Computed values

Q: What does r²SCAN give for VMo8 (110) (space group I4/mmm) (13.2 Å film)?
A: The workfunction is 4.55 eV.

Q: What does HSEsol give for Ca3Pt2In3 (10-10) (space group P-62m) (19.1 Å film)?
A: The workfunction is 2.93 eV.

Q: What does DFT-LDA give for a (100) film of Ca2Ir2In (about 10 Å thick (on the ordered crystal's own axes), with Ba for the outermost Ca)?
A: The workfunction is 1.39 eV.

Task: estimate the GGA-PBEsol result for LaIn3Bi2 (001) (space group C2/c) (9.2 Å film).
Answer: workfunction 3.83 eV

Task: estimate the r²SCAN result for Zr3S (010) (space group Cmcm) (15.0 Å film).
Answer: workfunction 3.81 eV

Q: What does r²SCAN give for a (10-10) thin film of TiCr2 (about 8 Å thick, with Mn for the outermost Cr) (remark: doubtful)?
A: The workfunction is 4.08 eV.

Q: What does r²SCAN give for Sc5AsSe4 (100) (space group Immm) (5.7 Å film)?
A: The workfunction is 3.12 eV.

Task: estimate the r²SCAN result for ScCo4Sb2 (100) (space group P4_2/mnm) (3.6 Å film).
Answer: workfunction 4.28 eV

Q: What does HISS give for YCu4Zn2 (100) (space group I4/mmm) (15.9 Å film)?
A: The workfunction is 4.05 eV.

Task: estimate the DFT-LDA result for ordered HfAs0.5P0.5 (11-20) (space group P6_3/mmc) (3.7 Å film).
Answer: workfunction 4.87 eV

Task: estimate the r²SCAN result for SrPdAuSn2 (100) (space group P4/nmm) (4.7 Å film).
Answer: workfunction 3.61 eV

Q: What does rev-vdW-DF2 give for Ca3PdIn3Sn2 (10-10) (space group P-62m) (19.6 Å film)?
A: The workfunction is 3.45 eV.